Compound	Space group	Case	Theory	Remark	Result	measured
ZnSe	-	Cu_i diffusion, singly positive	hybrid DFT (HSE06)	-	three-dimensional migration energy 0.29 eV	-
Ru	P63/mmc	B migration by the interstitial mechanism, hcp	DFT (r2SCAN)	-	migration energy (E_m) parallel to [0 0 1] 1.75 eV; migration barrier ΔE_m in all three dimensions (upper limit) 1.87 eV	-
rutile TiO2	P4_2/mnm	Ag_i diffusion, singly positive	hybrid DFT (HSE06)	-	migration energy (E_m) parallel to [0 0 1] 0.58 eV	-
ZnS	F-43m	Si migration by the vacancy mechanism, zinc-blende, on Zn's site, paired with a vacancy of Zn, charge 0	hybrid DFT (HSE06)	-	three-dimensional migration energy 2.32 eV; highest solute-jump saddle-point energy E_sp 2.32 eV	-
θ-Al2O3	-	H_i diffusion, singly positive	hybrid DFT (HSE06)	this method missed its lab check	energy barrier to migration along [0 1 0] 0.35 eV	-
Ge	-	B_i diffusion, singly positive	RPA+ on r²SCAN's orbitals	-	three-dimensional diffusion barrier 0.43 eV	-
Ba2SrAl2P4	C2/m	Ba_i diffusion, ion charge: 2, path: the easiest	r²SCAN+rVV10 on a learned potential's paths	-	migration energy ΔE_m 1.10 eV	-
monoclinic HfO2	-	interstitial vanadium diffusion, doubly positive, unpaired electrons: 3	DFT (r2SCAN)	this method missed its lab check	energy barrier to migration along [1 0 1] 2.61 eV	-
SiC	P63mc	F migration by the interstitial mechanism, 4H, charge -1	DFT (r2SCAN)	-	migration barrier in the (0 0 1) plane 2.44 eV; migration barrier ΔE_m in all three dimensions (upper limit) 3.90 eV	-
Ir	-	diffusion of the In_Ir-V_Ir complex	DFT (r2SCAN)	-	three-dimensional migration energy 2.83 eV; highest solute-jump saddle-point energy E_sp 0.80 eV; diffusional activation energy 4.08 eV; formation energy ΔE_f per vacancy 1.58 eV; solute–vacancy binding energy E_b (E_b > 0 for attraction) 0.33 eV	-
W	Im-3m	Cr migration by the vacancy mechanism, bcc, on W's site, paired with a vacancy of W	DFT (r2SCAN)	The final single points moved r2SCAN's barrier by +0.25 eV, so it depends on the k-points, or on which electronic state a run finds	three-dimensional migration energy 1.85 eV; highest solute-jump saddle-point energy E_sp 1.39 eV; diffusional activation energy 5.51 eV; formation energy ΔE_f per vacancy 3.67 eV; solute–vacancy binding energy E_b (E_b > 0 for attraction) 0.01 eV	W (phase not stated): activation energy of diffusion = 546 kJ/mol (for Cr, 1909 to 2658 K)
fluorite-type CaF2	Fm-3m	H_i diffusion, singly positive	hybrid DFT (HSE06)	-	three-dimensional migration energy 0.52 eV	-
bixbyite Sc2O3	-	B_i diffusion, triply positive	RPA+ on r²SCAN's orbitals	this method missed its lab check	three-dimensional diffusion barrier 2.27 eV	-
monoclinic ZrO2	-	Pd_i diffusion, net charge 0	RPA+ on r²SCAN's orbitals	this method missed its lab check	migration barrier in the (1 0 0) plane 2.49 eV	-
zircon-type HfSiO4	-	Ni_i diffusion, doubly positive, unpaired electrons: 2	RPA+ on HSE06's orbitals	this method missed its lab check	energy barrier to migration along [0 0 1] 0.79 eV	-
AlN	P63mc	Ag migration by the interstitial mechanism, wurtzite, charge +1	hybrid DFT (HSE06)	-	migration barrier in the (0 0 1) plane 0.90 eV	-
BN	-	O migration by the interstitial mechanism, hexagonal, charge -2	CCSD(T) embedded in RPA+	this method missed its lab check	migration barrier in the (0 0 1) plane 0.37 eV	-
Y2O3	Ia-3	F migration by the vacancy mechanism, bixbyite, on O's site, paired with a vacancy of O, charge +1	DFT (r2SCAN)	-	three-dimensional migration energy 2.02 eV; highest solute-jump saddle-point energy E_sp 1.58 eV	-
TiN	-	diffusion of the In_Ti-V_Ti complex	DFT (r2SCAN)	-	three-dimensional migration energy 3.79 eV; highest solute-jump saddle-point energy E_sp 1.90 eV	-
La2W3O12	C2/c	La vacancy (V_La) diffusion, ion charge: 3, path: the easiest	HSE06 on a learned potential's paths	-	migration energy ΔE_m 1.50 eV	-
Si3N4	-	Sn migration by the interstitial mechanism, β-phase, charge +2	DFT (r2SCAN)	this method missed its lab check	energy barrier to migration along [0 0 1] 0.08 eV	-
AlAs	-	Si_i diffusion, doubly positive	DFT (r2SCAN)	At the highest saddle the closed shell isn't the lowest electronic state	three-dimensional migration energy 1.45 eV	-
ordered zinc-blende SiGe	-	Sb_i diffusion, singly positive	CCSD(T) embedded in RPA+	In r2SCAN a form with the displaced host atom further from the guest, or the host further rearranged, lies up to 0.2 eV below the lowest compact form; In r2SCAN the search met a form with two or more host atoms on other elements' sites, 1.3 eV under the path's top; The region's orbitals weren't clearly set apart from the rest in both structures, so the two regions may not be alike; The program warned of embedding_orbital_count_uncertain	three-dimensional diffusion barrier 1.00 eV	-
garnet Y3Al5O12	Ia-3d	Hf_i diffusion, doubly positive	DFT (r2SCAN)	-	three-dimensional migration energy 2.40 eV	-